PBEsol on HSE06 geometries run on α-Al₂O₃, nitrogen–silicon defect pair (N_{O}–Si_{Al}), charge -1, spin 1/2, about C1 symmetry, nucleus: Al with 6 O at 1.84 to 1.97 Å, 3.34 Å from the atom with the most spin (remark: this charge is never the stable one; the isotropic part lacks core polarization) finished: ²⁷Al Fermi contact coupling A_iso = 33.7 MHz, b(²⁷Al) = (A∥ − A_iso)/2 = 1.30 MHz
PBEsol on HSE06 geometries run on ordered Hf₀.₅Zr₀.₅O₂ [#7], aluminum–titanium defect pair (Al_{Zr}–Ti_{Hf}), polar orthorhombic phase, Hf and Zr in alternate (001) planes, charge -2, spin 1/2, about C1 symmetry, nucleus: Al with 6 O at 1.91 to 2.12 Å, part of the defect, 4.11 Å from the atom with the most spin (remark: the isotropic part lacks core polarization) finished: ²⁷Al Fermi contact coupling A_iso = 0.77 MHz, b(²⁷Al) = (A∥ − A_iso)/2 = 0.26 MHz